Computed values

triclinic Mg5O2(AsO4)2 [P-1], nonmagnetic calculation by r²SCAN+U → density 3.50 g/cm³